When orthorhombic CaSiN2 (absolute temperature 300 K) is calculated with r2SCAN meta-GGA, the cubic forces at classical thermal displacements percent of harmonic is 13, the four phonon percent of heat carrying phonons scattering is 9 and the tunnelling percent of conductivity is 32. We ran r²SCAN and PBEsol+U on VP4 in No. 15 and found that its static permittivity is 20.2.